The etch step (*O)2SiF2 + Cl2(g) → (*O)SiClF2 + *OCl (Cl2 breaking the Si-O back bond) on low-quartz SiO$_2$ (0001) surface covered with geminal silanols at 9.7 OH groups per nm² (periodic slab with a lateral area of 1.44 nm²) was studied in HSE06-D3(BJ)//r²SCAN+rVV10 (remark: not checked against measurements), where its ΔE$_{ads}$ prior to reaction (< 0 when bound) equals -0.33 eV.